Calculated properties

We ran PET-OMATPES, in a cluster expansion on structures that the potential relaxed and DFT didn't on Co3GaGe2 (space group P6/mmm, No. 191) (pair: Ga Ge) and found that its order–disorder T_c (MLIP cluster expansion) is 1040 K, its proportion of antisites at 1000 K predicted by a cluster expansion of machine learning interatomic potential energies is 25.4 % and its ordering energy from an MLIP-based cluster expansion is 28 meV/atom. We ran PET-MAD, in a cluster expansion on structures that the potential relaxed and DFT didn't on Y3As2Te (space group P-3m1, No. 164) (pair: As Te) and found that its order–disorder T_c (MLIP cluster expansion) is 500 K, its temperature of complete disorder from a cluster expansion fitted to a machine-learned potential is 530 K, its proportion of antisites at 1000 K predicted by a cluster expansion of machine learning interatomic potential energies is 66.6 % and its ordering energy from an MLIP-based cluster expansion is 20 meV/atom.